Formula; Functional; Remark; Thermochemical reaction threshold ΔE(0 K) [eV]
the gas-phase dissociative ionization e⁻ + MoO2Cl(NH2) → MoO2Cl + NH2⁺ + 2 e⁻; PBE0-D3(BJ)//ωB97X-D3(BJ); not checked against measurements; 14.98
dissociative ionization of gaseous PtO by electron impact to give Pt + O⁺ + 2 e⁻; ωB97M-V//ωB97X-D3(BJ); "not checked against measurements; includes a large, rough spin-orbit shift; a ground state's spin is unsure"; 17.46